## Si$_{0.5}$Ge$_{0.5}$(100) surface with OH bound to the Si atom and H to the Ge atom of each dimer, on alternating sides of the row, surface Ge atom (bonded to H, 2 Si and Ge; 1.6 Å below the surface's top heavy atom; one of 2 alike)
r2SCAN on r2SCAN+rVV10 geometries results
remark: one random arrangement of the alloy
ground-state q$_{Bader}$(Ge): 0.09 e
final-state partial charge on Ge from Bader analysis, including the charge of the core hole: -0.39 e

## ScAl7N8 [Cm], Co on Sc's site, an ordered alloy
DD-RSH-CAM results
d$_{min}$(Co–N), q = -1: 2.02 Å
cobalt displacement from the lattice site in the -1 charge state: 0.05 Å